Crystal; Case; Method; Remark; Result
non-crystalline InGaZnO4; "Ga atom (bonded to 4 O; 2.59 Å from the defect) at interstitial H (charge +1; as a hydroxyl; nearest metals Ga at 2.3 Å, In at 2.6 Å, Ga at 2.6 Å, Zn at 2.7 Å and Ga at 2.9 Å)"; r²SCAN; "not checked against measurements; a learned potential made the glass; without the cell's charged background, about 0.2 eV higher per unit of positive charge; with the core hole its sign may differ"; "Ga 1s binding energy shift in the initial-state approximation, relative to the Ga mean in the pristine film 0.30 eV; ΔEB(Ga 1s, initial state) with respect to the same site in the defect-free cell 0.21 eV"
amorphous HfO2 with 6.7 OH per 100 Å² of surface; "reaction O-H* + HfCp2Cl2 → O-Hf(C5H5)Cl2* + CpH (HfCp2Cl2 = dichlorobis(cyclopentadienyl)hafnium) at a full inhibitor layer of bis(dimethylamino)dimethylsilane (bound by SiMe2(NMe2)2 + H* → SiC4H12N* + C2H7N; 1.7 per nm²), less one molecule per cell,, 1.19 nm² surface unit cell"; rev-vdW-DF2//r²SCAN+rVV10; "not checked against measurements; one patch of a glass that a learned potential made"; "reaction energy from the separated reactants to the adsorbed products -1.08 eV; overall reaction energy, separated reactants to separated products -0.52 eV"